{"compound": "SnGeI4", "space_group": "P2/c", "method": "HSE06+D3", "volume [Å³ per atom]": 36}
{"compound": "Rh2FeAl", "space_group": "Fm-3m", "method": "r²SCAN", "volume [Å³ per atom]": 13}